Calculated properties

low-density a-InGaZnO4 (ρ = 5.24 g/cm³), In atom (neighbours O at 2.09, 2.10, 2.15, 2.18 and 2.22 Å; nearest metal Zn at 3.21 Å; 3.49 Å from the defect) at an O vacancy with one H 4.1 Å away (charge 0; as H on metal; the missing O was bonded to 2 In and 1 Zn; the metals nearest to the vacant site are In at 1.8 Å, In at 1.9 Å, Zn at 2.2 Å, Zn at 2.5 Å and In at 3.5 Å) by r2SCAN (remark: a learned potential made the glass; this form is never the stable one in HSE06) → atomic s spin population ρ_s in the PAW sphere 0.002 electrons, p-orbital spin population in the atom's PAW sphere 0.000 electrons, spin-up minus spin-down d occupation in the atom's PAW sphere 0.000 electrons